Crystal & Symmetry & System & Theory & Remark & E_surf [J m-2] \\
\hline
Th2Mn2Co15 intermetallic & R-3m, #166 & (0001) surface & r2SCAN & - & 2.19 \\
Zr2ReIn intermetallic & P4/mmm, #123 & (001) surface & r2SCAN & - & 1.34 \\
V8Ga intermetallic & R-3, #148 & (11-20) surface & r2SCAN & - & 2.49 \\
titanium selenide Ti3Se4 & Cmm2, #35 & (010) surface & r2SCAN & perhaps lowered by a distortion & 0.50 \\
magnesium zinc arsenide Mg2ZnAs2 & P3m1, #156 & (10-11) surface & r2SCAN & - & 0.51 \\
Y3Ag intermetallic & Pnma, #62 & (121) surface & r2SCAN & - & 1.16 \\
Y2Ru & I4/mcm & (211) surface & r2SCAN & - & 0.93 \\
hexagonal perovskite Ba3Cr2O9W (21-30) surface & - & - & r2SCAN & - & 1.24 \\
lanthanum magnesium hydride LaMg3H8 & Pm-3m, #221 & (221) surface & r2SCAN & - & 0.28 \\
H-LaBO3 & P21/m & (001) surface & r2SCAN & - & 0.67 \\
arsenic pentafluoride (AsF5) & P63/mmc, #194 & (11-20) surface & r2SCAN+rVV10 & - & 0.10 \\
NdRhIn2 intermetallic & Cmcm, #63 & (130) surface & PBEsol & - & 1.06 \\